Simulation summary

crystal; symmetry; method; result
Y₄Cu₂AuSb₈; I-42m, No. 121; r²SCAN; states at Fermi level with spin-orbit coupling 0.25 per eV per atom
Ta₃SbS₈; P6₃mc, No. 186; r²SCAN; states at Fermi level with spin-orbit coupling 0.31 per eV per atom
ordered Hf₁.₅Ti₀.₅Rh; P4/mmm, No. 123; r²SCAN; "states at Fermi level with spin-orbit coupling 0.60 per eV per atom; cohesive energy with spin-orbit coupling 6.17 eV/atom"
Ba₂Pd₆AgSb; C2/m, No. 12; r²SCAN; states at Fermi level with spin-orbit coupling 0.35 per eV per atom
Au4Sn3; I-43d; r²SCAN; states at Fermi level with spin-orbit coupling 0.37 per eV per atom
Rh2BiSb; P21/c; r²SCAN; states at Fermi level with spin-orbit coupling 0.43 per eV per atom
Ca₂Au₂Ga₃; C2/m, No. 12; r²SCAN; states at Fermi level with spin-orbit coupling 0.44 per eV per atom
Ni₇RhPt₂; P-1, No. 2; r²SCAN; "states at Fermi level with spin-orbit coupling 0.96 per eV per atom; cohesive energy with spin-orbit coupling 4.80 eV/atom"
MgPd₆Bi; P4/mmm, No. 123; r²SCAN; states at Fermi level with spin-orbit coupling 0.59 per eV per atom
NpSbTe₄; C2/m, No. 12; r2SCAN+rVV10; states at Fermi level with spin-orbit coupling 0.49 per eV per atom
W2Ru3Os3; Pm; r²SCAN; "states at Fermi level with spin-orbit coupling 0.92 per eV per atom; cohesive energy with spin-orbit coupling 7.17 eV/atom"
YAg2Sn2; P4/nmm; r²SCAN; states at Fermi level with spin-orbit coupling 0.30 per eV per atom
Pt₇Ga₂Sn; I4/mmm, No. 139; r²SCAN; states at Fermi level with spin-orbit coupling 0.27 per eV per atom
Bi-2201 (Sr₂Bi₂CuO₆); Cccm, No. 66; r2SCAN+rVV10; states at Fermi level with spin-orbit coupling 0.13 per eV per atom
Ca₂Ce₃NpN₆; C2/m, No. 12; r²SCAN; states at Fermi level with spin-orbit coupling 0.54 per eV per atom
Remeika phase La₃Ru₄Sn₁₃; -; r²SCAN; states at Fermi level with spin-orbit coupling 0.43 per eV per atom